Simulation summary

At the r2SCAN with semicore states level, an O atom (bonded to 2 Ga and 1 Zn at 1.81 to 1.98 Å) in InGaZnO4 in a low-density amorphous state at 4.75 g/cm³ (defect-free quenched configuration #3) (remark: such values missed their lab check; a learned potential made the glass) shows a nuclear quadrupole coupling constant C_Q of ¹⁷O of 5.59 MHz.